First-principles data

Crystal & Case & Theory & Result \\
\hline
aqueous [Ce(HO2)3(H2O)3] & roughly tricapped trigonal prismatic, doublet, ligand bound by 3 O and 3 OH, protonated at coordinated O ×3; ligand, in any protonation state: peroxide & ωB97M-V/SMD//B3LYP-D4 with no outer waters & intrinsic atomic orbital charge on Ce 1.24 e; mean intrinsic atomic orbital charge per HO2 ligand -0.55 e; mean intrinsic atomic orbital charge per water ligand 0.14 e; intrinsic atomic orbital charge on the most positive H 0.425 e; spin population on Ce 1.02 \\
[Ce(OH)$_{3}$(H$_{2}$O)$_{4}$]⁺ dissolved in water & pent. bipyramidal, mult. = 1 & ωB97M-V/SMD//B3LYP-D4 with no outer waters & intrinsic atomic orbital charge on Ce 1.35 e; mean intrinsic atomic orbital charge per water ligand 0.17 e; mean intrinsic atomic orbital charge per hydroxide ligand -0.34 e; intrinsic atomic orbital charge on the most positive H 0.431 e \\
aqueous [CeCl(H2O)7]³⁺ & square antiprismatic, singlet & ωB97M-V/SMD//B3LYP-D4 with no outer waters & intrinsic atomic orbital charge on Ce 1.45 e; intrinsic atomic orbital charge on the Cl ligand -0.29 e; mean intrinsic atomic orbital charge per water ligand 0.26 e; intrinsic atomic orbital charge on the most positive H 0.447 e \\
[Ce(SO$_{4}$)$_{2}$(H$_{2}$O)$_{5}$] in water & distorted capped square antiprismatic, singlet, ligand bound by 4 sulfuryl O; ligand, in any protonation state: sulfate & ωB97M-V/SMD//B3LYP-D4 with no outer waters & intrinsic atomic orbital charge on Ce 1.34 e; mean intrinsic atomic orbital charge per SO4 ligand -1.18 e; mean intrinsic atomic orbital charge per water ligand 0.20 e; intrinsic atomic orbital charge on the most positive H 0.436 e \\
[Ce(HPO$_{4}$)(H$_{2}$O)$_{8}$]⁺ dissolved in water & tricapped trigonal prismatic, doublet, ligand bound by 1 phosphoryl O, protonated at phosphoryl O; ligand, in any protonation state: phosphate & ωB97M-V/SMD//B3LYP-D4 with no outer waters & intrinsic atomic orbital charge on Ce 1.44 e; intrinsic atomic orbital charge on the HPO4 ligand -1.45 e; mean intrinsic atomic orbital charge per water ligand 0.13 e; intrinsic atomic orbital charge on the most positive H 0.427 e; spin population on Ce 1.01 \\
aqueous [CeF(OH)(H2O)6]²⁺ & square antiprismatic, singlet & ωB97M-V/SMD//B3LYP-D4 with no outer waters & intrinsic atomic orbital charge on Ce 1.45 e; intrinsic atomic orbital charge on the F ligand -0.43 e; mean intrinsic atomic orbital charge per water ligand 0.20 e; intrinsic atomic orbital charge on the hydroxide ligand -0.21 e; intrinsic atomic orbital charge on the most positive H 0.436 e \\
aqueous [Ce(C3H3O4)(OH)(H2O)6]²⁺ & square antiprismatic, singlet, ligand bound by 1 carboxyl O, protonated at carboxyl O; ligand, in any protonation state: malonate & ωB97M-V/SMD//B3LYP-D4 with no outer waters & intrinsic atomic orbital charge on Ce 1.45 e; intrinsic atomic orbital charge on the malonate ligand -0.42 e; mean intrinsic atomic orbital charge per water ligand 0.19 e; intrinsic atomic orbital charge on the hydroxide ligand -0.17 e; intrinsic atomic orbital charge on the most positive H 0.436 e \\
aqueous [CeF2(H2O)6]⁺ ion & dodecahedral, doublet & ωB97M-V/SMD//B3LYP-D4 with no outer waters & intrinsic atomic orbital charge on Ce 1.40 e; mean intrinsic atomic orbital charge per F ligand -0.61 e; mean intrinsic atomic orbital charge per water ligand 0.14 e; intrinsic atomic orbital charge on the most positive H 0.425 e; spin population on Ce 1.01 \\
[Ce(C$_{2}$H$_{4}$NO$_{2}$)(H$_{2}$O)$_{7}$]2+ (solvent: water) & tricapped trigonal prismatic, doublet, ligand bound by 2 carboxyl O; ligand, in any protonation state: glycinate & ωB97M-V/SMD//B3LYP-D4 with no outer waters & intrinsic atomic orbital charge on Ce 1.48 e; intrinsic atomic orbital charge on the glycinate ligand -0.60 e; mean intrinsic atomic orbital charge per water ligand 0.16 e; intrinsic atomic orbital charge on the most positive H 0.429 e; spin population on Ce 1.01 \\